DFT results

CH2 on N's site in free-standing monolayer h-BN by r2SCAN+rVV10 (remark: the same atoms are lower as another defect; a lower bound, as the guest's own compounds aren't counted; not checked against measurements) → neutral formation energy, B-rich, with C from graphite and H from H2 gas 2.21 eV, neutral formation energy, N-rich, with C from graphite and H from H2 gas 4.90 eV
F replacing one S atom in isolated 1L pentagonal PdS2 by r2SCAN+rVV10 (remark: a lower bound, as the guest's own compounds aren't counted; not checked against measurements) → E_f (q = 0, S-rich, μ_F from F2 gas) -0.75 eV, E_f (q = 0, Pd-rich, μ_F from F2 gas) -1.07 eV